Si2V in P6_222, N_{i} | RPBE (remark: not checked against measurements) | ΔEf relative to the most stable N site (V-rich limit set by E_f = 0 for a native defect) 0.04 eV | ΔEf relative to the most stable N site (Si-rich limit set by E_f = 0 for a native defect) 0.64 eV | relative formation energy of N (most stable site = 0) at chemical potentials midway between the two limits 0.00 eV
monoclinic-phase HfO2(-111) without adsorbates, one impact of a neutral 15 eV Ar atom, incident along the normal, aimed at a point 0.1 Å from the highest atom, which is O, on a line that passes 0.10 Å from O at the top and 1.82 Å from Hf 0.9 Å below the top, slab at 0 K, at the moment of the greatest force on the projectile | r²SCAN (remark: not checked against measurements; one trajectory, not a mean) | E_pot relative to the resting slab plus the isolated projectile 6.60 eV
dissociation step SiBr3N(CH3)2(a) → N(CH3)2(a) + SiBr3(a) on the Si-terminated (10-11) slab of hexagonal MoSi2 | RPBE//rev-vdW-DF2 (remark: a lower path, on which other bonds change too, may exist; the reactant is unbound in this method, so this means little) | forward barrier Ea,fwd, referenced to the adsorbed reactant 1.68 eV
an isolated pair of neutral Co and Bi atoms, lowest electronic state found | scalar-relativistic r2SCAN | energy of the next electron configuration found above the lowest at 1.5 Å separation 0.04 eV | energy of the next electron configuration found above the lowest at 1.6 Å separation 0.05 eV | energy of the next electron configuration found above the lowest at 1.8 Å separation 0.39 eV | energy of the next electron configuration found above the lowest at 2 Å separation 0.16 eV | energy of the next electron configuration found above the lowest at 2.2 Å separation 0.01 eV
non-crystalline In-Ga oxide of metal composition In:Ga = 1:1, O atom (bonded to 1 In and 2 Ga at 1.82 to 2.14 Å), quenched structure 3, no defects | r²SCAN (remark: such values missed their lab check; a learned potential made the glass) | electric quadrupole coupling constant C_Q of the O-17 nucleus 5.55 MHz | ηQ 0.44
epitaxial Al0.25Ga0.75As/GaAs(001) stack with Al0.25Ga0.75As strained to the in-plane lattice constant of GaAs, heterointerface 1 | r²SCAN (remark: the alloy is an ordered stand-in; not checked against measurements) | conduction band offset (CBM of Al0.25Ga0.75As less that of GaAs) 0.21 eV
H-covered Si(001)-2×1, reaction SiHCl3(g) + H* → SiHCl2* + HCl(g) (exchange with a surface group; the two bonds swap partners) at a surface Ge atom next to Ge, 2.36 nm² cell | ωB97M-V//r2SCAN+rVV10 (remark: not checked against measurements) | activation energy from the adsorbed state 2.01 eV | relative energy of the transition state (zero = separated reactants) 1.62 eV | backward barrier from the adsorbed products 1.41 eV | overall reaction barrier, maximum energy rise from any state to a subsequent state, including product desorption 2.01 eV
adsorbate-free Co(0001), surface Co atom (bonded to 9 Co, and to F of the adsorbate; 0.1 Å above the adsorbate-free surface's top heavy atom; one of 7 alike) beside reacted SF6 (split into F4S (on Co) and 2 × F (on Co)), areal coverage of 1.19 per square nanometer | RPBE ΔSCF on r2SCAN+rVV10 geometries (remark: its lab check passed, but had no case like this; other products may be lower; about the mean of a spin-split line) | Co 2p3/2 CLS relative to the substrate component -0.20 eV
amorphous In-Ga-Zn oxide (In:Ga:Zn = 3:2:1), Ga atom (bonded to 6 O at 1.92 to 2.17 Å), defect-free, quenched sample 2 | r²SCAN (remark: such values missed their lab check; a learned potential made the glass) | gallium-71 quadrupolar coupling C_Q -6.8 MHz | ηQ 0.89
amorphous SiO2 with a surface OH concentration of 4.1 × 10¹⁴ cm⁻², etch step (*O)SiF3 + HF(g) + HF(g) → *OH + HF(g) + SiF4(g) (HF breaking the last Si-O back bond, with a second HF as the proton's relay; once the site has reacted with 2 HF), starting geometry around one Si atom: Si-F bonds of 1.57, 1.57 and 1.57 Å, Si-O bond of 1.59 Å, in a cell of 1.45 nm² | ωB97M-V//r2SCAN+rVV10 (remark: r2SCAN+rVV10 missed its lab check on barriers; a higher saddle may lie on the way; a lower path may exist; one patch of a glass that a learned potential made; one site of one small amorphous model; the surface is metastable, as it has a lower form) | activation energy from the adsorbed state 1.37 eV | apparent activation barrier relative to the separated reactants 0.15 eV | backward barrier from the adsorbed product state 0.86 eV | overall activation energy with desorption included, taken as the largest climb from any state to a later one 1.37 eV
Mo in Im-3m, S_{i}, at 1 bar S2, assuming no compound formation | PBEsol on rescaled r2SCAN geometries (remark: not checked against measurements) | log10 of the sulfur solubility (atoms per host atom) at 100 °C -44.6 | log10 of the sulfur solubility (atoms per host atom) at 400 °C -26.9 | log10 of the sulfur solubility (atoms per host atom) at 800 °C -18.6
(10-14) surface of MgCl2, reaction Mg(CH3CN)* + 2 Cl* → Mg vacancy + MgCl2(CH3CN)(g) at a top Mg atom (originally bonded to 5 Cl), in-plane supercell area: 1.56 nm2 | HSE06-D3(BJ)//r2SCAN+rVV10 (remark: not checked against measurements) | E_des of the etch product 3.27 eV
the gas-phase reaction [GaH2(NH2)]2 → 2 GaH2(NH2) | ωB97M(2)//PBE0-D3(BJ) (remark: not checked against measurements) | ΔH_diss at 298 K 190.0 kJ/mol
cyclo[C(CH3)(SiI)CHCHCHCH] adsorbed on Si-terminated ZrSi2(021) (axes c < a < b) | optB88-vdW//rev-vdW-DF2 (remark: the same calculation in rev-vdW-DF2 missed its lab check) | formation energy ΔEf with respect to gaseous CH4, SiH4, HI and H2 4.44 eV
cleavage of chain-like *C6 into *CCCC and *C2 on the Si-terminated (111) facet of CoSi2, chain-C6: a chain of bare carbon atoms | optB88-vdW//rev-vdW-DF2 (remark: the same calculation in rev-vdW-DF2 missed its lab check; the surface itself rearranges) | forward barrier Ea,fwd, referenced to the adsorbed reactant 0.94 eV
Ca/Zr co-substituted wurtzite GaN with cation-site fractions of 8.33% Ca and 8.33% Zr, stress-free, Ga40Ca4Zr4N48 SQS supercell, one configuration | r2SCAN+rVV10 (remark: this method missed its lab check) | εxx^∞ (x ⊥ c) 5.73 | ε∞,∥ 5.90
Rh in Fm-3m, interstitial S diffusion, in 1 bar H2S + 1 bar H2, dilute limit assumed, compound phases excluded | r2SCAN + harmonic transition-state theory (remark: not checked against measurements; the small cell strains the saddle, raising its energy) | log₁₀[Φ/(atoms m⁻¹ s⁻¹)] at 100 °C -33.3 | log₁₀[Φ/(atoms m⁻¹ s⁻¹)] at 400 °C -9.7 | log₁₀[Φ/(atoms m⁻¹ s⁻¹)] at 800 °C 1.4
the first intermediate in the aqueous cleavage of the Si-O bond of Si(OH)2F-OSi(OH)3 (a cluster model of SiO2) by H3PO4, 3 further explicit waters, etchant at 1 mol/L, associative path; at this point: adduct | ωB97M-V/SMD//B3LYP-D4 | Si-O Wiberg bond order (bond to the leaving group) 0.66 | net atomic charge of the silicon centre from intrinsic atomic orbitals 1.93 e | IAO charge on the leaving O -1.02 e
amorphous 2:1:1 indium-gallium-zinc oxide, O atom (bonded to 2 In and 1 Ga; 3.24 Å from the defect) at an O vacancy (charge 0; the missing O was bonded to 2 In and 1 Ga; nearest metals In at 1.6 Å, In at 1.8 Å, In at 2.7 Å, Ga at 2.8 Å and Ga at 3.4 Å) | LAK on r2SCAN geometries (remark: such values missed their lab check; a learned potential made the glass) | electric quadrupole coupling constant C_Q of the O-17 nucleus 5.14 MHz
low-density a-InGaZnO4 (ρ = 5.53 g/cm³), O atom (neighbours Ga at 1.94 Å (which has 3 O), Ga at 1.94 Å (4 O), Zn at 2.17 Å (4 O), In at 2.27 Å (4 O); 2.7 Å from the defect) at an O vacancy holding one H (charge +1; as H on metal; the missing O was bonded to 1 In and 2 Ga; nearest metals Ga at 1.8 Å, Ga at 1.8 Å, In at 2.2 Å, Zn at 3.4 Å and In at 3.4 Å) | r²SCAN (remark: not checked against measurements; a learned potential made the glass; without the cell's charged background, about 0.2 eV higher per unit of positive charge; with the core hole its sign may differ) | initial-state O 1s binding energy relative to the average for oxygen in the defect-free film 1.59 eV | initial-state O 1s core-level shift (CLS) from the same atom's binding energy in the pristine structure 0.44 eV
1:1 complex formation in water (ReO2(O2)(OH)(H2O) + H2O2 ⇄ ReO3(HO2)(H2O2)(H2O)), ligand, in any protonation state: peroxide | r2SCAN-D4/SMD//B3LYP-D4 with no outer waters (remark: not checked against measurements, and ωB97M-V/SMD's mean absolute error on binding constants is 8.1 log units) | decadic logarithm of Keq at 25 °C -2.6
full-Heusler InNi2Sc, single-crystalline, specularity parameter p = 0, average over crystal orientations | r2SCAN + a Boltzmann size-effect model (remark: not checked against measurements; its bulk resistivity comes from a calculation that missed its lab check) | resistivity at 295 K for a film thickness of 5 nm 24.5 μΩ cm | resistivity at 295 K for a film thickness of 10 nm 19.4 μΩ cm | resistivity at 295 K for a film thickness of 20 nm 16.9 μΩ cm | resistivity at 295 K for a film thickness of 50 nm 15.5 μΩ cm
gas-phase dissociative ionization e⁻ + Hf(OMe)2 → Hf(OMe)⁺ + OCH3 + 2 e⁻ | PBE0-D3(BJ)//ωB97X-D3(BJ) (remark: not checked against measurements) | thermochemical reaction threshold ΔE(0 K) 11.09 eV
4H-SiC in P63mc, S on C's site, on the hexagonal site of C, net spin 1 μB at charge +1 and 0 μB at charge 0 | HSE06 + one-dimensional multiphonon theory (remark: from an extrapolated curve; near or past the s-wave limit, so it only shows fast capture; such values missed their lab check badly, and real capture can be far faster) | electron capture cross section by direct multiphonon emission at 300 K for the defect in charge state +1 3.9e-13 cm² | electron capture cross section by direct multiphonon emission at 150 K for the defect in charge state +1 7.7e-13 cm² | electron capture cross section by direct multiphonon emission at 450 K for the defect in charge state +1 2.5e-13 cm² | electron capture coefficient Cn at 300 K by direct multiphonon capture, initial charge state +1 7.6e-06 cm³/s | thermal activation energy of σn near 300 K, electron capture at q = +1 -0.03 eV